Calculated properties

MgZnSi (space group F-43m)
functional: r²SCAN
minimum over directions of the r2SCAN phonon-limited resistivity ρ at 300 K: 78.96 μΩ cm
r2SCAN electrical resistivity anisotropy ratio (max/min): 1
ρ_ph(77 K) from Ziman's formula with r2SCAN: 12.02 μΩ cm
phonon-limited TCR at 300 K: 0.37 % per K
Drude momentum relaxation time at T = 300 K calculated with r²SCAN: 23.7 fs
ħω_p (r²SCAN): 1.62 eV

Th3B2C3 (space group P2/m)
functional: r²SCAN
minimum over directions of the r2SCAN phonon-limited resistivity ρ at 300 K: 34.77 μΩ cm
r2SCAN electrical resistivity anisotropy ratio (max/min): 5.18
ρ_ph(77 K) from Ziman's formula with r2SCAN: 7.22 μΩ cm
r2SCAN phonon-limited TCR at 300 K: 0.40 % per K
Drude momentum relaxation time at T = 300 K calculated with r²SCAN: 7.9 fs
ħω_p (r²SCAN): 3.46 eV

LaPdCd (space group P-62m)
functional: r²SCAN
minimum over directions of the r2SCAN phonon-limited resistivity ρ at 300 K: 35.66 μΩ cm

ThCoSn (space group P-62m)
functional: r²SCAN
minimum over directions of the r2SCAN phonon-limited resistivity ρ at 300 K: 38.78 μΩ cm
r2SCAN electrical resistivity anisotropy ratio (max/min): 2.51
ρ_ph(77 K) from Ziman's formula with r2SCAN: 13.21 μΩ cm
r2SCAN phonon-limited TCR at 300 K: 0.345 % per K
Drude transport lifetime τ_tr at T = 300 K: 17.6 fs
ħω_p (r²SCAN): 2.08 eV

Ni3ZnN (space group Pm-3m)
functional: r²SCAN
minimum over directions of the r2SCAN phonon-limited resistivity ρ at 300 K: 58.63 μΩ cm

LaMgSiB3 (space group P4/mmm)
functional: r²SCAN
minimum over directions of the r2SCAN phonon-limited resistivity ρ at 300 K: 12.56 μΩ cm
r2SCAN electrical resistivity anisotropy ratio (max/min): 1.3
ρ_ph(77 K) from Ziman's formula with r2SCAN: 1.59 μΩ cm
phonon-limited TCR at 300 K: 0.435 % per K
Drude momentum relaxation time at T = 300 K calculated with r²SCAN: 26.8 fs
ħω_p (r²SCAN): 3.67 eV

ZrBeZn (space group P63mc)
functional: r²SCAN
minimum over directions of the r2SCAN phonon-limited resistivity ρ at 300 K: 27.07 μΩ cm
r2SCAN electrical resistivity anisotropy ratio (max/min): 2.35
ρ_ph(77 K) from Ziman's formula with r2SCAN: 4.28 μΩ cm
phonon-limited TCR at 300 K: 0.39 % per K
Drude momentum relaxation time at T = 300 K calculated with r²SCAN: 18.4 fs
ħω_p (r²SCAN): 2.82 eV

LuBe5 (space group P6/mmm)
functional: r²SCAN
minimum over directions of the r2SCAN phonon-limited resistivity ρ at 300 K: 9.06 μΩ cm
r2SCAN electrical resistivity anisotropy ratio (max/min): 1.34
Ziman resistivity ρ_e-ph at T = 77 K: 1.00 μΩ cm
r2SCAN phonon-limited TCR at 300 K: 0.48 % per K
Drude momentum relaxation time at T = 300 K calculated with r²SCAN: 14.6 fs
ħω_p (r²SCAN): 5.53 eV

Ca7Tl3N2 (space group Cmmm)
functional: r²SCAN
minimum over directions of the r2SCAN phonon-limited resistivity ρ at 300 K: 20.87 μΩ cm

Li2OsSi (space group F-43m)
functional: r²SCAN
minimum over directions of the r2SCAN phonon-limited resistivity ρ at 300 K: 10.34 μΩ cm

BaCo2Al9 (space group P6/mmm)
functional: r²SCAN
minimum over directions of the r2SCAN phonon-limited resistivity ρ at 300 K: 8.91 μΩ cm
r2SCAN electrical resistivity anisotropy ratio (max/min): 2.36
ρ_ph(77 K) from Ziman's formula with r2SCAN: 1.72 μΩ cm
r2SCAN phonon-limited TCR at 300 K: 0.39 % per K
Drude momentum relaxation time at T = 300 K calculated with r²SCAN: 34.0 fs
ħω_p (r²SCAN): 3.15 eV

LiOsBe3Si (space group R3m)
functional: r²SCAN
minimum over directions of the r2SCAN phonon-limited resistivity ρ at 300 K: 34.02 μΩ cm
r2SCAN electrical resistivity anisotropy ratio (max/min): 1.19
ρ_ph(77 K) from Ziman's formula with r2SCAN: 4.00 μΩ cm
r2SCAN phonon-limited TCR at 300 K: 0.428 % per K
Drude momentum relaxation time at T = 300 K calculated with r²SCAN: 7.1 fs
ħω_p (r²SCAN): 4.38 eV